First-principles data

Calculations on the point defect Si_Ge in ScNi9Ge2 [P4/mmm] (substituted fraction x = 1/8) with optPBE-vdW (remark: doubtful: it includes the strain energy of another functional's geometry) yield an energy of substitution of -0.52 eV.
Calculations on the point defect Au_Al in AlN [F-43m] (substituted fraction x = 1/16) with PBEsol yield an energy of substitution of 7.66 eV.
Calculations on Al substituting for Zn (site 2 of 2) in BeZnTe2 [Cm] (1 in 8) with PBEsol (remark: doubtful: it relaxed to a cell whose proportions differ from the given one's by over 8%) yield an energy of substitution of 1.46 eV.
With LDA, we obtain for the point defect S_Se in AgCu8Se6 [R-3] (substituted fraction x = 1/12) (remark: doubtful: it includes the strain energy of another functional's geometry) an energy of substitution of -0.36 eV.
With PET-OMat-S (machine-learned potential), we obtain for the point defect Nb_In in epsilon-In2S3 (substituted fraction x = 1/12) an energy of substitution of -0.58 eV.
With PET-OMat-S (machine-learned potential), we obtain for Pt substituting for Pd (4-fold site) in La2Pd3AgP4 [C222] (1 in 9) an energy of substitution of 0.09 eV.
With r²SCAN, we obtain for Mn substituting for Pt in PtTe [P63/mmc] (1 in 16) an energy of substitution of -0.56 eV.
Calculations on the point defect Zn_In (next to 2 As and 2 Sb) in ordered In0.75Ga0.25As0.75Sb0.25 [Pm] (substituted fraction x = 1/12) with r2SCAN+rVV10+SOC (remark: doubtful: it includes the strain energy of another functional's geometry) yield an energy of substitution of 0.32 eV.
With HSE06+D3(BJ), we obtain for the point defect Cd_Hg (4-fold site) in HgS [Pmn21] (substituted fraction x = 1/12) (remark: doubtful: it includes the strain energy of another functional's geometry) an energy of substitution of -0.95 eV.
Calculations on the point defect Zn_Pt in FePtCu2 [I-4m2] (substituted fraction x = 1/8) with r2SCAN+rVV10 (remark: doubtful: it includes the strain energy of another functional's geometry) yield an energy of substitution of 1.03 eV.
With WC, we obtain for the point defect Cu_Fe in Fe2MnSnN [P4/mmm] (substituted fraction x = 1/12) (remark: doubtful: it includes the strain energy of another functional's geometry) an energy of substitution of 1.19 eV.
With rev-vdW-DF2, we obtain for the point defect Bi_Se (site 1 of 2) in Pb7S2Se3Te2 [P-1] (substituted fraction x = 1/6) (remark: doubtful: it includes the strain energy of another functional's geometry) an energy of substitution of 2.15 eV.
Calculations on the point defect Hf_Ti in full-Heusler TiNi2Sn (substituted fraction x = 1/8) with r²SCAN yield an energy of substitution of -0.09 eV.
With HSE06, we obtain for the point defect In_Mg in chalcopyrite MgSiP2 [I-42d] (substituted fraction x = 1/10) (remark: doubtful: it includes the strain energy of another functional's geometry) an energy of substitution of 2.00 eV.
Calculations on the point defect P_Si (site 2 of 3) in VSiC2 [P3m1] (substituted fraction x = 1/12) with HSE06 (remark: doubtful: it includes the strain energy of another functional's geometry) yield an energy of substitution of 0.63 eV.
Calculations on the point defect Cl_O (5-fold site) in Ba4Ir2O9 [P-3m1] (substituted fraction x = 1/18) with HSE06 (remark: doubtful: it includes the strain energy of another functional's geometry) yield an energy of substitution of -0.24 eV.